Calculated properties

Compound & Symmetry & Case & Theory & Remark & Result \\
\hline
Na$_{2}$S$_{2}$O$_{7}$ (disodium disulfate) & No. 2 & (001)-oriented surface, terminated by O over 2 O, from the bulk band edges & r²SCAN & - & CBM depth below vacuum 1.78 eV \\
Dy1 K1 S2 & No. 166 & K interstitial & DD-RSH-CAM & 4f levels left out & trap level E$_{t}$ − E$_{v}$ (0/+) 3.90 eV; trap depth E$_{c}$ − E$_{t}$ (0/+) 0.06 eV \\
P1 Rh1 Sb1 & No. 14 & S at the P position, growth conditions most conducive to defect formation & r2SCAN with HSE06 band edges & further charges may be stable & energy of defect formation with the Fermi level at the gap centre 0.56 eV \\
HfRhCu2 & I4/mmm & (112) surface, ending in HfRhCu2 over HfRhCu2 & r²SCAN & - & WF 4.55 eV \\
HfO$_{2}$ (hafnium dioxide) & - & migration of the P interstitial, polar orthorhombic, q=-1 & RPA+ on r2SCAN's orbitals & this method missed its lab check & energy barrier to migration along [1 0 0] 0.70 eV \\
Al3 N1 O3 & No. 166 & F at the O position, growth conditions most conducive to defect formation & r2SCAN with HSE06 band edges & further charges may be stable & formation energy in the +1 charge state with the Fermi level at the valence band maximum -2.34 eV; formation energy in the -1 charge state with the Fermi level at the valence band maximum 9.00 eV \\
ordered GeSe$_{0.25}$S$_{0.75}$ (103) & No. 6 & terminated by GeSeS over Ge, from the bulk band edges & HSE06 & - & E$_{vac}$ − E$_{VBM}$ 5.03 eV \\
B1 O2 Se1 Y1 & No. 36 & Cr at the Y position & r2SCAN with HSE06 band edges & further charges may be stable & zero-phonon transition energy for hole capture by the q = -1 defect 1.72 eV; reorganization energy for hole capture by the q = -1 defect 0.71 eV; ⟨ħω⟩ (h⁺ capture, initial q = -1) 30 meV; lower-bound Huang-Rhys factor for capture of a hole by the defect with charge -1 23.8; classical energy barrier for hole capture by multiphonon emission at charge -1 0.36 eV; emission peak energy for radiative hole capture in charge state -1 1.01 eV \\
O9 Sr4 Ta2 & No. 176 & - & r²SCAN & - & E_above_hull 7 meV per atom; E$_{coh}$ 6.51 eV/atom; theoretical density 6.04 g/cm3; E$_{form}$ (SOC) -3.267 eV/atom \\
C8H6AgN3O2 & P21/c & - & r2SCAN+rVV10 & - & area-normalized exfoliation energy 15.2 meV Å⁻²; exfoliation energy 13 meV per atom; single-layer ionisation potential 4.78 eV; monolayer electron affinity χ 2.37 eV; single-layer thickness (outermost atoms, center to center) 11.93 Å \\
O1 Zr3 (0001) & No. 182 & terminated by 3 Zr over O and, on the other side, terminated by O over 3 Zr & r²SCAN & - & avg. surface energy γ$_{s}$ 1.86 J/m^2; average of the principal surface stresses (mean of both faces, tension positive) 0.8 N/m \\
RuSi$_{0.5}$Hf$_{0.5}$ & No. 221 & random solid solution & r²SCAN & - & V/N 14.6 Å³ per atom \\